DFT results

LAK on r²SCAN geometries gives an O atom (bonded to 2 In and 2 Ga; 2.79 Å from the defect) at an O vacancy (charge 0; the missing O was bonded to 1 Ga and 3 Zn; nearest metals Ga at 1.4 Å, Zn at 1.7 Å, Zn at 2.0 Å, Zn at 2.2 Å and In at 2.9 Å) in amorphous mixed oxide of indium, gallium and zinc in the atomic proportions 1:1:2 (remark: such values missed their lab check; a learned potential made the glass) a C_Q(¹⁷O) of -1.23 MHz.
LAK on r²SCAN geometries gives an O atom (bonded to 2 In and 1 Zn; 3.79 Å from the defect) at an O vacancy (charge +2; the missing O was bonded to 2 In and 1 Zn; nearest metals In at 2.6 Å, In at 2.6 Å, Zn at 2.9 Å, Ga at 3.1 Å and In at 3.5 Å) in amorphous mixed oxide of indium, gallium and zinc in the atomic proportions 3:1:1 (remark: such values missed their lab check; a learned potential made the glass; includes a lasting rearrangement of the glass) a C_Q(¹⁷O) of 4.10 MHz.
LAK on r²SCAN geometries gives an O atom (bonded to 2 Ga and 1 Zn; 3.45 Å from the defect) at interstitial H (charge +1; as a hydroxyl; nearest metals Zn at 2.4 Å, Zn at 2.5 Å, In at 2.7 Å, Ga at 3.5 Å and In at 3.6 Å) in reduced-density amorphous InGaZnO4 (ρ = 5.24 g cm⁻³) (remark: such values missed their lab check; a learned potential made the glass) a C_Q(¹⁷O) of -5.32 MHz.
HSE06 on r²SCAN geometries predicts that an O atom (bonded to 4 Zn; 3.99 Å from the defect) at interstitial H (charge +1; as a hydroxyl; nearest metals Zn at 2.3 Å, Zn at 2.3 Å, Zn at 2.5 Å, Zn at 2.5 Å and In at 2.6 Å) in non-crystalline In-Zn oxide of metal composition In:Zn = 1:3 (remark: such values missed their lab check; a learned potential made the glass) has a C_Q(¹⁷O) of 3.28 MHz.
DFT (r2SCAN) predicts that an O atom (of a hydroxyl; neighbours Zn at 1.91 Å (which has 4 O), Ga at 1.98 Å (5 O), Zn at 2.46 Å (5 O); H at 0.995 Å; 1.0 Å from the defect) at interstitial H (charge -1; as a hydroxyl; nearest metals Zn at 2.3 Å, Zn at 2.4 Å, Ga at 2.7 Å, Zn at 2.7 Å and Ga at 2.7 Å) in amorphous In-Ga-Zn oxide (In:Ga:Zn = 2:2:1) (remark: such values missed their lab check; a learned potential made the glass; the structure isn't a minimum in HSE06; metals trap two of the electrons, and in HSE06 such forms are almost never as stable as charge +1; the sign means little, as η is near 1) has a C_Q(¹⁷O) of 5.03 MHz and a quadrupolar asymmetry of 0.90.
LAK on r²SCAN geometries predicts that an O atom (bonded to 1 In and 2 Ga; 2.87 Å from the defect) at interstitial H (charge -1; as H on metal; nearest metals In at 1.8 Å, In at 2.0 Å, Ga at 2.4 Å, In at 2.9 Å and In at 3.5 Å) in non-crystalline In-Ga oxide of metal composition In:Ga = 3:1 (remark: such values missed their lab check; a learned potential made the glass; usually not the lowest form at this charge; includes a lasting rearrangement of the glass) has a C_Q(¹⁷O) of 4.12 MHz.
DFT (r2SCAN) gives an O atom (neighbours Ga at 1.82 Å (which has 4 O), Ga at 1.87 Å (5 O), Ga at 1.94 Å (5 O); 3.14 Å from the defect) at an O vacancy (charge +2; the missing O was bonded to 3 Ga; nearest metals Ga at 1.8 Å, Ga at 2.2 Å, Ga at 2.4 Å, Ga at 2.4 Å and Ga at 3.2 Å) in amorphous Ga2O3 (remark: such values missed their lab check; a learned potential made the glass; includes a lasting rearrangement of the glass; the sign means little, as η is near 1) a C_Q(¹⁷O) of -3.55 MHz and a quadrupolar asymmetry of 0.91.
HSE06 on r²SCAN geometries predicts that an O atom (bonded to 3 Zn; to 1 In and 3 Zn without the defect; 3.11 Å from the defect) at interstitial H (charge -1; as a hydroxyl; nearest metals Zn at 2.7 Å, In at 2.7 Å, In at 2.8 Å, Zn at 2.8 Å and In at 3.0 Å) in non-crystalline In-Zn oxide of metal composition In:Zn = 1:1 (remark: such values missed their lab check; a learned potential made the glass; it may ionize in a larger cell; metals trap two of the electrons, and in HSE06 such forms are almost never as stable as charge +1; includes a lasting rearrangement of the glass) has a C_Q(¹⁷O) of 3.46 MHz.